First-principles data

According to DFT (LDA), monoclinic GaIn3Se3Te in Pm (remark: doubtful: it includes the strain energy of another functional's geometry) has an excess enthalpy over a mechanical mixture of R3m In3GaSe4 and R3m In3GaTe4 of 16.77 meV/atom.